Calculated properties

## spinel Y<sub>2</sub>CdS<sub>4</sub>, under biaxial strain of +1% in the (001) plane
r2SCAN meta-GGA results
mass density: 3.877 g/cm³
mean NN distance: 2.623 angstrom
minimum distance from Cd to its nearest neighbors: 2.578 angstrom
longest Cd bond length in the first coordination shell: 2.578 angstrom
ε<sub>zz</sub> (z normal to the (001) plane): -1.279 %
lab value: unstrained Y2CdS4 (spinel, Fd-3m): density = 3.94 g/cm³ (calculated from X-ray cell)

## PbCNi3 [Pm-3m]
DFT (PBE) results
mass density: 10.62 g/cm³
mean NN distance: 2.140 angstrom
lattice parameter along the a axis: 3.953 angstrom
⟨d⟩ from the Pb site to its 12 NNs: 2.795 angstrom

## LiGaSSe [P-3m1]
PBE+D3(BJ) results
remark: doubtful: the cell's symmetry or starting geometry may have kept it from a lower structure
mass density: 3.679 g/cm³
mean NN distance: 2.444 angstrom
lattice parameter along the a axis: 3.598 angstrom
c lattice constant: 15.12 angstrom
⟨d⟩ from the Li site to its 4 NNs: 2.557 angstrom

## TaNbN2 [I41/amd]
DFT (PBEsol) results
mass density: 11.94 g/cm³
mean NN distance: 2.179 angstrom
lattice parameter along the a axis: 4.380 angstrom
c lattice constant: 8.753 angstrom
⟨d⟩ from the Ta site to its 6 NNs: 2.185 angstrom

## cubic Na<sub>3</sub>SbSe<sub>4</sub>, under biaxial strain of -1% in the (001) plane
DFT (PBEsol) results
mass density: 4.188 g/cm³
mean NN distance: 2.701 angstrom
minimum distance from Sb to its nearest neighbors: 2.500 angstrom
longest Sb bond length in the first coordination shell: 2.500 angstrom
ε<sub>zz</sub> (z normal to the (001) plane): 0.886 %

## spherocobaltite (CoCO<sub>3</sub>)
DFT (PBEsol) results
mass density: 4.383 g/cm³
mean NN distance: 1.451 angstrom
lattice parameter along the a axis: 4.620 angstrom
c lattice constant: 14.63 angstrom
⟨d⟩ from the Co site to its 6 NNs: 2.072 angstrom
lab value: density = 4.13 g/cm³ (288 to 298 K), a = 4.658, c = 14.958 Å (calcite type (cobalticalcite), 299 K, X-ray diffraction)

## W<sub>3</sub>MoSe<sub>8</sub> [Pmm2]
PBE+D3(BJ) results
mass density: 8.922 g/cm³
mean NN distance: 2.533 angstrom
lattice parameter along the a axis: 3.280 angstrom
b-axis lattice constant: 12.77 angstrom
c lattice constant: 5.682 angstrom
⟨d⟩ from the Se site to its 3 NNs: 2.534 angstrom

## WO<sub>2</sub>Br [P4/mmm]
DFT-LDA results
mass density: 6.759 g/cm³
mean NN distance: 2.053 angstrom
lattice parameter along the a axis: 3.770 angstrom
c lattice constant: 5.113 angstrom
⟨d⟩ from the Br site to its 2 NNs: 2.557 angstrom

## AlB<sub>5</sub>As<sub>6</sub> [P-62m]
PBE+D3(BJ) results
mass density: 3.969 g/cm³
mean NN distance: 1.994 angstrom
lattice parameter along the a axis: 6.059 angstrom
c lattice constant: 6.982 angstrom
average distance from the As site to its first coordination shell: 1.976 angstrom

## HgO [P6<sub>3</sub>mc]
DFT (PBEsol) results
mass density: 10.38 g/cm³
mean NN distance: 2.227 angstrom
lattice parameter along the a axis: 3.803 angstrom
⟨d⟩ from the Hg site to its 4 NNs: 2.269 angstrom
lab value: HgO (Pnma): density = 11.14 g/cm³ (293 K, red form)

## Pb2ZrSnO6 [I4/m]
r2SCAN meta-GGA results
mass density: 8.640 g/cm³
mean NN distance: 2.184 angstrom
lattice parameter along the a axis: 5.773 angstrom
c lattice constant: 8.308 angstrom
⟨d⟩ from the Pb site to its 12 NNs: 2.913 angstrom

## 1T-TiSSe [P3m1]
rVV10 results
mass density: 4.172 g/cm³
mean NN distance: 2.486 angstrom
lattice parameter along the a axis: 3.506 angstrom
c lattice constant: 5.941 angstrom
⟨d⟩ from the Ti site to its 6 NNs: 2.514 angstrom

## CrRuAs<sub>2</sub> [Pmc2<sub>1</sub>]
DFT (PBEsol) results
mass density: 8.496 g/cm³
mean NN distance: 2.429 angstrom
lattice parameter along the a axis: 3.444 angstrom
b-axis lattice constant: 6.145 angstrom
c lattice constant: 5.595 angstrom
⟨d⟩ from the Ru site to its 6 NNs: 2.509 angstrom

## Mo<sub>2</sub>N [R-3m]
r2SCAN+D3(BJ) results
mass density: 9.598 g/cm³
mean NN distance: 2.142 angstrom
lattice parameter along the a axis: 2.874 angstrom
c lattice constant: 14.94 angstrom
⟨d⟩ from the Mo site to its 3 NNs: 2.142 angstrom
lab value: Mo2N (fcc, Fm-3m): density = 9.46 g/cm³

## Na3RbF4 [Pm-3m]
DFT (PBE) results
mass density: 2.860 g/cm³
mean NN distance: 2.557 angstrom
lattice parameter along the a axis: 5.115 angstrom

## GaAlNAs [P3m1]
DFT (PBEsol) results
mass density: 4.678 g/cm³
mean NN distance: 2.060 angstrom
lattice parameter along the a axis: 3.565 angstrom
c lattice constant: 5.989 angstrom
⟨d⟩ from the As site to its 4 NNs: 2.374 angstrom

## Sr<sub>3</sub>Hf<sub>2</sub>SnO<sub>9</sub> [P4/mmm]
r2SCAN meta-GGA results
mass density: 7.124 g/cm³
mean NN distance: 2.210 angstrom
lattice parameter along the a axis: 4.099 angstrom
c lattice constant: 12.24 angstrom
⟨d⟩ from the Sn site to its 6 NNs: 2.041 angstrom

## Co [Fm-3m]
r2SCAN meta-GGA results
mass density: 9.046 g/cm³
mean NN distance: 2.483 angstrom
lattice parameter along the a axis: 3.511 angstrom
⟨d⟩ from the Co site to its 12 NNs: 2.483 angstrom
lab value: density = 8.8 g/cm³ (fcc, 298 K), a = 3.545 Å (α (fcc), above 422 °C)

## SnPtS2Se2 [P2/m]
PBE+D3(BJ) results
mass density: 6.883 g/cm³
mean NN distance: 2.480 angstrom
lattice parameter along the a axis: 5.412 angstrom
b-axis lattice constant: 3.733 angstrom
c lattice constant: 6.400 angstrom
lattice parameter β (conventional cell): 91.08 deg

## LaNbO<sub>4</sub> [Cmmm]
r2SCAN meta-GGA results
mass density: 5.549 g/cm³
mean NN distance: 2.051 angstrom
lattice parameter along the a axis: 7.237 angstrom
b-axis lattice constant: 7.424 angstrom
c lattice constant: 3.295 angstrom
⟨d⟩ from the La site to its 6 NNs: 2.388 angstrom
lab value: LaNbO4 (monoclinic, C2/c): density = 5.906 g/cm³ (powder, X-ray density, XRD unit cell)

## Au<sub>2</sub>In<sub>6</sub>Bi [P-3m1]
DFT (PBEsol) results
mass density: 9.109 g/cm³
mean NN distance: 2.874 angstrom
lattice parameter along the a axis: 4.702 angstrom
c lattice constant: 24.59 angstrom
⟨d⟩ from the Bi site to its 8 NNs: 3.202 angstrom

## Au2HgInSn [P-6m2]
DFT (PBEsol) results
mass density: 12.05 g/cm³
mean NN distance: 2.797 angstrom
lattice parameter along the a axis: 4.390 angstrom
c lattice constant: 13.68 angstrom
⟨d⟩ from the Hg site to its 7 NNs: 2.930 angstrom

## Cs<sub>2</sub>CuBiCl<sub>6</sub> [P4/mmm]
DFT (PBEsol) results
mass density: 4.306 g/cm³
mean NN distance: 2.731 angstrom
lattice parameter along the a axis: 5.341 angstrom
c lattice constant: 10.15 angstrom
⟨d⟩ from the Cu site to its 6 NNs: 2.572 angstrom

## GaInN<sub>2</sub> [C2/m]
DFT (PBEsol) results
mass density: 7.974 g/cm³
mean NN distance: 2.172 angstrom
lattice parameter along the a axis: 10.42 angstrom
b-axis lattice constant: 3.141 angstrom
c lattice constant: 5.492 angstrom
lattice parameter β (conventional cell): 100.1 deg